Calculations on NbSn2 [Fddd] with r2SCAN yield a lightness (L*) of 76, a CIELAB a* of 1, a CIELAB b* of 2 and a CIE 1976 a,b chroma of 2.
Calculations on tetragonal CaCu₂Ga₂ [P4/nmm, no. 129] with r2SCAN yield a lightness (L*) of 89, a CIELAB a* of -2, a CIELAB b* of 6 and a CIE 1976 a,b chroma of 7.
Calculations on orthorhombic TmCoGe₂ [Cmcm, no. 63] with r2SCAN yield a lightness (L*) of 69, a CIELAB a* of 5, a CIELAB b* of -3 and a CIE 1976 a,b chroma of 5.
Calculations on skutterudite NdPt₄Ge₁₂ with r2SCAN yield a lightness (L*) of 74, a CIELAB a* of 3, a CIELAB b* of -8 and a CIE 1976 a,b chroma of 9.
Calculations on tetragonal Ag₄Au₅Al [P4/mmm, no. 123] with r2SCAN yield a lightness (L*) of 93, a CIELAB a* of -4, a CIELAB b* of 13 and a CIE 1976 a,b chroma of 14.
Calculations on hexagonal ordered Mg₇Sn₀.₅Si₀.₅ [P6̄m2, no. 187] with r2SCAN yield a lightness (L*) of 94, a CIELAB a* of 0.00, a CIELAB b* of 0.00 and a CIE 1976 a,b chroma of 0.00.
Calculations on Mg3AuZn8 [R3m] with r2SCAN yield a lightness (L*) of 90, a CIELAB a* of 0.00, a CIELAB b* of -1 and a CIE 1976 a,b chroma of 1.
Calculations on orthorhombic AgIn₃Sn [Fmmm, no. 69] with r2SCAN yield a lightness (L*) of 94, a CIELAB a* of 0.00, a CIELAB b* of 1 and a CIE 1976 a,b chroma of 1.
With r2SCAN, we obtain for tetragonal Ta₄NbMn [P4/mmm, no. 123] a lightness (L*) of 80, a CIELAB a* of 1, a CIELAB b* of 2 and a CIE 1976 a,b chroma of 2.
Calculations on Ca5Rh19P12 [P-62m] with r2SCAN yield a lightness (L*) of 77, a CIELAB a* of 1, a CIELAB b* of 3 and a CIE 1976 a,b chroma of 3.
Calculations on tetragonal MgIr₄Zn₈ [I4/mmm, no. 139] with r2SCAN yield a lightness (L*) of 73, a CIELAB a* of 5, a CIELAB b* of 10 and a CIE 1976 a,b chroma of 11.
With r2SCAN, we obtain for tetragonal Mg₃Pd₂In [P4/mmm, no. 123] a lightness (L*) of 90, a CIELAB a* of 0.00, a CIELAB b* of 6 and a CIE 1976 a,b chroma of 6.
Calculations on tetragonal Co₄Pt [I4/m, no. 87] with r2SCAN yield a lightness (L*) of 83, a CIELAB a* of 2, a CIELAB b* of 1 and a CIE 1976 a,b chroma of 2.
With r2SCAN, we obtain for tetragonal Rh₈In [I4/mmm, no. 139] a lightness (L*) of 89, a CIELAB a* of 1, a CIELAB b* of 1 and a CIE 1976 a,b chroma of 2.
Calculations on monoclinic Pd₅Ag₂Au₅ [C2/m, no. 12] with r2SCAN yield a lightness (L*) of 80, a CIELAB a* of 1, a CIELAB b* of 5 and a CIE 1976 a,b chroma of 5.
Calculations on rhombohedral TlEuS₂ [R3̄m, no. 166] with r2SCAN+rVV10 yield a lightness (L*) of 45, a CIELAB a* of 2, a CIELAB b* of -10 and a CIE 1976 a,b chroma of 10.
Calculations on monoclinic Ba₂PdSn₂ [C2/m, no. 12] with r2SCAN yield a lightness (L*) of 73, a CIELAB a* of 3, a CIELAB b* of 0.00 and a CIE 1976 a,b chroma of 3.
With r2SCAN, we obtain for tetragonal ordered Mg₀.₂₅Zn₀.₇₅Cu [P4/mmm, no. 123] a lightness (L*) of 81, a CIELAB a* of 20, a CIELAB b* of 13 and a CIE 1976 a,b chroma of 24.
Calculations on tetragonal MgTiNb [P4/nmm, no. 129] with r2SCAN yield a lightness (L*) of 80, a CIELAB a* of 11, a CIELAB b* of 3 and a CIE 1976 a,b chroma of 11.
Calculations on orthorhombic Mg₈NiSn₂ [Immm, no. 71] with r2SCAN yield a lightness (L*) of 87, a CIELAB a* of -1, a CIELAB b* of -1 and a CIE 1976 a,b chroma of 1.
Calculations on monoclinic MgRh₂Zn₂ [C2/m, no. 12] with r2SCAN yield a lightness (L*) of 80, a CIELAB a* of 0.00, a CIELAB b* of 2 and a CIE 1976 a,b chroma of 2.
Calculations on cubic Y₂MgIn [Fm3̄m, no. 225] with r2SCAN yield a lightness (L*) of 79, a CIELAB a* of 2, a CIELAB b* of 0.00 and a CIE 1976 a,b chroma of 2.
With r2SCAN, we obtain for MgInSn4 [P21/c] a lightness (L*) of 93, a CIELAB a* of 0.00, a CIELAB b* of 0.00 and a CIE 1976 a,b chroma of 0.00.
Calculations on ScTiRu2 [Fm-3m] with r2SCAN yield a lightness (L*) of 78, a CIELAB a* of 2, a CIELAB b* of 0.00 and a CIE 1976 a,b chroma of 2.